Calculated properties

A neutral Bi antisite on the Sn site in rhombohedral BiSbSnTe4 [R3m, #160] (simulation box of 28 atoms) was studied in rev-vdW-DF2, where its mean outward shift of the defect site's first shell of neighbours equals 0.013 Å and its largest shift of a host atom equals 0.079 Å.
Within DFT-PBE, a neutral As-on-Al antisite (next to 3 As and 1 Sb) in Al2AsSb [R3m] (28-atom cell) is found to have a mean outward shift of the defect site's first shell of neighbours of 0.131 Å and a largest shift of a host atom of 0.180 Å.
Within DFT-PBEsol, a neutral N vacancy (next to 2 Ge and 1 Si) in GeSiN2O [Cm] (30-atom cell) is found to have a mean outward shift of the defect site's first shell of neighbours of -0.109 Å and a largest shift of a host atom of 0.254 Å.
A neutral Ba antisite on the Sr site in hexagonal BaMn2O6Sr [P63/mmc, #194] (simulation box of 40 atoms) was studied in DFT-PBEsol (remark: not the ground state), where its mean outward shift of the defect site's first shell of neighbours equals 0.028 Å and its largest shift of a host atom equals 0.056 Å.
Within DFT-PBEsol, a neutral W vacancy in ω-tungsten diboride (simulation box of 48 atoms) is found to have a mean outward shift of the defect site's first shell of neighbours of -0.048 Å and a largest shift of a host atom of 0.097 Å.
Within DFT-r2SCAN, a neutral Ti vacancy in rhombohedral HfN4TiZr2 [R3m, #160] (simulation box of 32 atoms) is found to have a mean outward shift of the defect site's first shell of neighbours of 0.107 Å and a largest shift of a host atom of 0.123 Å.
Within DFT-PBEsol, a neutral Mg vacancy in MgZnGe2O6 [R3] (40-atom cell) is found to have a mean outward shift of the defect site's first shell of neighbours of 0.072 Å and a largest shift of a host atom of 0.173 Å.
Within rVV10, a neutral Te-on-Ge antisite (site 1 of 2) in GeBiSbTe4 [C2/m] (42-atom cell) is found to have a mean outward shift of the defect site's first shell of neighbours of 0.113 Å and a largest shift of a host atom of 0.301 Å.
A neutral Ge antisite on the Si site (site 1 of 2) in tetragonal ordered Ge0.5Si2.5N4 [I-4, #82] (simulation box of 28 atoms) was studied in DFT-PBEsol, where its mean outward shift of the defect site's first shell of neighbours equals 0.087 Å and its largest shift of a host atom equals 0.091 Å.
A neutral Ti vacancy in trigonal MoS3SeTi [P3m1, #156] (simulation box of 24 atoms) was studied in r2SCAN+D3(BJ), where its mean outward shift of the defect site's first shell of neighbours equals -0.219 Å and its largest shift of a host atom equals 0.869 Å.
A neutral Pt antisite on the Mg site (next to 4 Li, 1 Ni and 3 Pt) in rhombohedral Li2Mg4NiPt [R-3m, #166] (simulation box of 32 atoms) was studied in DFT-PBE, where its mean outward shift of the defect site's first shell of neighbours equals -0.065 Å and its largest shift of a host atom equals 0.263 Å.
A neutral S antisite on the Te site in rhombohedral ordered PbS0.5Te0.5 [R-3m, #166] (simulation box of 28 atoms) was studied in DFT-r2SCAN, where its mean outward shift of the defect site's first shell of neighbours equals -0.124 Å and its largest shift of a host atom equals 0.237 Å.